compound	symmetry	system	functional	surface energy [J m⁻²]
CuZnTe2	P3m1	(11-20) surface, 4.1 Å film	GGA-PBEsol	0.38